At the r2SCAN-D4/SMD//B3LYP-D4 with no outer waters level, the binding of F⁻ to [CeF2(H2O)6]²⁺ in aqueous solution to form [CeF3(H2O)5]⁺ and H2O (remark: the same calculation in ωB97M-V/SMD missed its lab check; the method's mean absolute error on like measurements is 8.8 log units) shows a log10 of the binding constant at 25 °C of 22.9.

According to ωB97M-V/SMD//B3LYP-D4 with 12 explicit outer waters, the aqueous equilibrium [Sn(H2O)5]²⁺ + NH2OH ⇌ [Sn(NH2OH)(H2O)4]²⁺ + H2O (ligand, in any protonation state: hydroxylamine) (remark: this method missed its lab check; the method's mean absolute error on like measurements is 1.8 log units) has a log10 of the binding constant at 25 °C of -1.2 and a standard Gibbs energy of reaction at 25 °C of 7.1 kJ/mol.

According to r2SCAN-D4/SMD//B3LYP-D4 with no outer waters, the reaction of [Ga(H2O)6]³⁺ with CH4N2O in water to yield [Ga(CH4N2O)(H2O)5]³⁺ and H2O (ligand, in any protonation state: urea) (remark: the same calculation in ωB97M-V/SMD missed its lab check; the method's mean absolute error on like measurements is 8.8 log units) has a log10 of the binding constant at 25 °C of 2.8.

At the r2SCAN-D4/SMD//B3LYP-D4 with 12 explicit outer waters level, the solution-phase equilibrium C5H7O2⁻ + [Cd(H2O)7]²⁺ ⇌ [Cd(C5H7O2)(H2O)4]⁺ + 3 H2O (solvent: water) (ligand, in any protonation state: acetylacetonate) (remark: the same calculation in ωB97M-V/SMD missed its lab check; the method's mean absolute error on like measurements is 1.9 log units) shows a log10 of the binding constant at 25 °C of 6.0.

According to PBE0-D3(BJ)/SMD//B3LYP-D4 with no outer waters, the aqueous binding of C5H7NO4²⁻ to [Cu(H2O)6]²⁺ yielding [Cu(C5H7NO4)(H2O)3] + 3 H2O (ligand, in any protonation state: L-glutamate) (remark: the same calculation in ωB97M-V/SMD missed its lab check; the method's mean absolute error on like measurements is 8.8 log units) has a log10 of the binding constant at 25 °C of 25.1.

At the ωB97M-V/SMD//B3LYP-D4 with 12 explicit outer waters plus a DLPNO-CCSD(T) correction found without them level, the formation of [Au(CH2N5)(H2O)] from [Au(H2O)2]⁺ and CH2N5⁻ in aqueous solution with loss of H2O (ligand, in any protonation state: 5-aminotetrazolate) (remark: the same calculation in ωB97M-V/SMD missed its lab check; the method's mean absolute error on like measurements is 2.3 log units) shows a log10 of the binding constant at 25 °C of 15.4.

At the DLPNO-CCSD(T)/CBS//B3LYP-D4 plus ωB97M-V/SMD solvation with no outer waters level, inner-sphere complex formation in water ([Co(H2O)6]³⁺ + F⁻ ⇌ [CoF(H2O)5]²⁺ + H2O) (remark: the same calculation in ωB97M-V/SMD missed its lab check; the method's mean absolute error on like measurements is 9.5 log units) shows a log10 of the binding constant at 25 °C of 25.4.

According to ωB97M-V/C-PCM//B3LYP-D4 with no outer waters, the aqueous binding of C5H7NO4²⁻ to [Ni(H2O)6]²⁺ yielding [Ni(C5H7NO4)(H2O)3] + 3 H2O (ligand, in any protonation state: L-glutamate) (remark: the same calculation in ωB97M-V/SMD missed its lab check) has a log10 of the binding constant at 25 °C of 29.5.

According to DLPNO-CCSD(T)/CBS//B3LYP-D4 plus ωB97M-V/SMD solvation with no outer waters, the reaction [Zn(C3H2O4)(H2O)4] + C3H2O4²⁻ ⇌ [Zn(C3H2O4)2(H2O)]²⁻ + 3 H2O in aqueous solution (ligand, in any protonation state: malonate) (remark: the same calculation in ωB97M-V/SMD missed its lab check; the method's mean absolute error on like measurements is 9.5 log units) has a log10 of the binding constant at 25 °C of 12.0.

According to ωB97M-V/SMD//B3LYP-D4 with no outer waters, [Ce(H2O)8]³⁺ + C5H7O2⁻ ⇌ [Ce(C5H7O2)(H2O)7]²⁺ + H2O in water (ligand, in any protonation state: acetylacetonate) (remark: this method missed its lab check; the method's mean absolute error on like measurements is 8.1 log units) has a log10 of the binding constant at 25 °C of 14.3 and a standard Gibbs energy of reaction at 25 °C of -81.7 kJ/mol.

At the PBE0-D3(BJ)/SMD//B3LYP-D4 with no outer waters level, the aqueous-phase reaction [Pt(H2O)4]²⁺ + C2H7NO → [Pt(C2H7NO)(H2O)2]²⁺ + 2 H2O (ligand, in any protonation state: ethanolamine) (remark: the same calculation in ωB97M-V/SMD missed its lab check; the method's mean absolute error on like measurements is 8.8 log units) shows a log10 of the binding constant at 25 °C of 19.7.

According to ωB97M-V/SMD//B3LYP-D4 with no outer waters, the aqueous equilibrium [Y(H2O)8]³⁺ + C2H4O7P2⁴⁻ ⇌ [Y(C2H5O7P2)(OH)(H2O)6]⁻ + H2O (ligand, in any protonation state: 1-hydroxyethane-1,1-diphosphonate) (remark: this method missed its lab check; the method's mean absolute error on like measurements is 8.1 log units) has a log10 of the binding constant at 25 °C of 26.6 and a standard Gibbs energy of reaction at 25 °C of -151.6 kJ/mol.

According to r2SCAN-D4/SMD//B3LYP-D4 with 12 explicit outer waters, Cu(C2H4NO2)(H2O)4+ + C2H4NO2- = Cu(C2H4NO2)2(H2O) + 3 H2O (in aqueous solution) (ligand, in any protonation state: glycinate) (remark: the same calculation in ωB97M-V/SMD missed its lab check; the method's mean absolute error on like measurements is 1.9 log units) has a log10 of the binding constant at 25 °C of 7.1.

According to PBE0-D3(BJ)/SMD//B3LYP-D4 with no outer waters, the aqueous equilibrium [Cu(H2O)6]²⁺ + C2H3N4⁻ ⇌ [Cu(C2H4N4)(OH)(H2O)3]⁺ + 2 H2O (ligand, in any protonation state: 3-amino-1,2,4-triazole) (remark: the same calculation in ωB97M-V/SMD missed its lab check; the method's mean absolute error on like measurements is 8.8 log units) has a log10 of the binding constant at 25 °C of 18.1.

According to LC-ωPBE-D3(BJ)/SMD//B3LYP-D4 with no outer waters, the aqueous equilibrium [Bi(H2O)8]³⁺ + C2H4NO2⁻ ⇌ [Bi(C2H5NO2)(OH)(H2O)3]²⁺ + 4 H2O (ligand, in any protonation state: glycinate) (remark: the same calculation in ωB97M-V/SMD missed its lab check; the method's mean absolute error on like measurements is 8.8 log units) has a log10 of the binding constant at 25 °C of 21.2.

At the r2SCAN-D4/SMD//B3LYP-D4 with no outer waters level, the aqueous-phase reaction [Co(H2O)6]²⁺ + C2H8N2 → [Co(C2H8N2)(H2O)4]²⁺ + 2 H2O (ligand, in any protonation state: ethylenediamine) (remark: the same calculation in ωB97M-V/SMD missed its lab check; the method's mean absolute error on like measurements is 8.8 log units) shows a log10 of the binding constant at 25 °C of 12.1.

According to ωB97M-V/SMD//B3LYP-D4 with 12 explicit outer waters, the aqueous complexation reaction [Al(H2O)6]³⁺ + C3H6NO3⁻ = [Al(C3H6NO3)(H2O)4]²⁺ + 2 H2O (ligand, in any protonation state: L-serinate) (remark: this method missed its lab check; the method's mean absolute error on like measurements is 1.8 log units) has a log10 of the binding constant at 25 °C of 6.8 and a standard Gibbs energy of reaction at 25 °C of -38.6 kJ/mol.

According to PBE0-D3(BJ)/SMD//B3LYP-D4 with 12 explicit outer waters, inner-sphere complex formation in water ([Ir(H2O)6]³⁺ + Cl⁻ ⇌ [IrCl(H2O)5]²⁺ + H2O) (remark: the same calculation in ωB97M-V/SMD missed its lab check; the method's mean absolute error on like measurements is 2.2 log units) has a log10 of the binding constant at 25 °C of 3.7.

At the LC-ωPBE-D3(BJ)/SMD//B3LYP-D4 with no outer waters level, the formation of [Co(NH3)(H2O)5]²⁺ from [Co(H2O)6]²⁺ and NH3 in aqueous solution with release of H2O (remark: the same calculation in ωB97M-V/SMD missed its lab check; the method's mean absolute error on like measurements is 8.8 log units) shows a log10 of the binding constant at 25 °C of 5.8.

At the LC-ωPBE-D3(BJ)/SMD//B3LYP-D4 with no outer waters level, the reaction [Cu(H2O)6]²⁺ + C6H5O⁻ ⇌ [Cu(C6H5O)(H2O)5]⁺ + H2O in aqueous solution (ligand, in any protonation state: phenolate) (remark: the same calculation in ωB97M-V/SMD missed its lab check; the method's mean absolute error on like measurements is 8.8 log units) shows a log10 of the binding constant at 25 °C of 12.5.

According to PBE0-D3(BJ)/SMD//B3LYP-D4 with 12 explicit outer waters, inner-sphere complex formation in water ([SnF(H2O)5]³⁺ + F⁻ ⇌ [SnF2(H2O)4]²⁺ + H2O) (remark: the same calculation in ωB97M-V/SMD missed its lab check; the method's mean absolute error on like measurements is 2.2 log units) has a log10 of the binding constant at 25 °C of 7.6.

According to PBE0-D3(BJ)/SMD//B3LYP-D4 with 12 explicit outer waters, [Ga(H2O)6]³⁺ + C7H5O2⁻ ⇌ [Ga(C7H5O2)(H2O)5]²⁺ + H2O in water (ligand, in any protonation state: benzoate) (remark: the same calculation in ωB97M-V/SMD missed its lab check; the method's mean absolute error on like measurements is 2.2 log units) has a log10 of the binding constant at 25 °C of 7.4.

According to ωB97M-V/SMD//B3LYP-D4 with no outer waters, the ligand-exchange equilibrium [Y(H2O)8]³⁺ + C6H4O2²⁻ ⇄ [Y(C6H4O2)(H2O)7]⁺ + H2O in aqueous medium (ligand, in any protonation state: catecholate) (remark: this method missed its lab check; the method's mean absolute error on like measurements is 8.1 log units) has a log10 of the binding constant at 25 °C of 23.9 and a standard Gibbs energy of reaction at 25 °C of -136.6 kJ/mol.

According to ωB97M-V/SMD//B3LYP-D4 with 12 explicit outer waters, the formation of [FeF3(H2O)3]⁻ from [FeF2(H2O)4] and F⁻ in water with release of H2O (remark: this method missed its lab check; the method's mean absolute error on like measurements is 1.8 log units) has a log10 of the binding constant at 25 °C of -1.2 and a standard Gibbs energy of reaction at 25 °C of 6.6 kJ/mol.

At the DLPNO-CCSD(T)/CBS//B3LYP-D4 plus ωB97M-V/SMD solvation with no outer waters level, the aqueous equilibrium [Y(H2O)8]³⁺ + NH2OH ⇌ [Y(NH2OH)(H2O)7]³⁺ + H2O (ligand, in any protonation state: hydroxylamine) (remark: the same calculation in ωB97M-V/SMD missed its lab check; the method's mean absolute error on like measurements is 9.5 log units) shows a log10 of the binding constant at 25 °C of 0.2.

At the PBE0-D3(BJ)/SMD//B3LYP-D4 with no outer waters level, the solution-phase equilibrium C2H2N3⁻ + [Sn(H2O)5]²⁺ ⇌ [Sn(C2H3N3)(OH)(H2O)2]⁺ + 2 H2O (solvent: water) (ligand, in any protonation state: 1,2,4-triazole) (remark: the same calculation in ωB97M-V/SMD missed its lab check; the method's mean absolute error on like measurements is 8.8 log units) shows a log10 of the binding constant at 25 °C of 16.4.

At the PBE0-D3(BJ)/SMD//B3LYP-D4 with 12 explicit outer waters level, the aqueous equilibrium [Cu(H2O)4]⁺ + C4H4NO2⁻ ⇌ [Cu(C4H4NO2)(H2O)] + 3 H2O (ligand, in any protonation state: succinimidate) (remark: the same calculation in ωB97M-V/SMD missed its lab check; the method's mean absolute error on like measurements is 2.2 log units; a structure keeps a stray imaginary mode) shows a log10 of the binding constant at 25 °C of 10.6.

According to DLPNO-CCSD(T)/CBS//B3LYP-D4 plus ωB97M-V/SMD solvation with no outer waters, Cl⁻ coordination to aqueous [BiCl4(H2O)2]⁻ that releases H2O and forms [BiCl5(H2O)]²⁻ (remark: the same calculation in ωB97M-V/SMD missed its lab check; the method's mean absolute error on like measurements is 9.5 log units) has a log10 of the binding constant at 25 °C of 5.7.

At the LC-ωPBE-D3(BJ)/SMD//B3LYP-D4 with no outer waters level, the formation of the neutral aqueous complex [FeCl2(H2O)4] from [FeCl(H2O)5]⁺ and Cl⁻ with release of H2O (remark: the same calculation in ωB97M-V/SMD missed its lab check; the method's mean absolute error on like measurements is 8.8 log units) shows a log10 of the binding constant at 25 °C of 5.7.

At the ωB97M-V/C-PCM//B3LYP-D4 with no outer waters level, the reaction [Ni(H2O)6]²⁺ + C3H3N2⁻ ⇌ [Ni(C3H4N2)(OH)(H2O)4]⁺ + H2O in aqueous solution (ligand, in any protonation state: pyrazole) (remark: the same calculation in ωB97M-V/SMD missed its lab check) shows a log10 of the binding constant at 25 °C of 16.5.

At the ωB97M-V/C-PCM//B3LYP-D4 with no outer waters level, the aqueous equilibrium [VCl(H2O)5]²⁺ + Cl⁻ ⇌ [VCl2(H2O)4]⁺ + H2O (remark: the same calculation in ωB97M-V/SMD missed its lab check) shows a log10 of the binding constant at 25 °C of 8.5.

According to r2SCAN-D4/SMD//B3LYP-D4 with no outer waters, the aqueous equilibrium [Ga(H2O)6]³⁺ + C2H2N3⁻ ⇌ [Ga(C2H3N3)(OH)(H2O)4]²⁺ + H2O (ligand, in any protonation state: 1,2,4-triazole) (remark: the same calculation in ωB97M-V/SMD missed its lab check; the method's mean absolute error on like measurements is 8.8 log units) has a log10 of the binding constant at 25 °C of 20.0.